Simulation summary

rutile-type VF₂; PBE; energy of formation -2.45 eV per atom
LaBiOSe₂ (space group P4/nmm, #129); r2SCANh; volume 25.2 Å³ per atom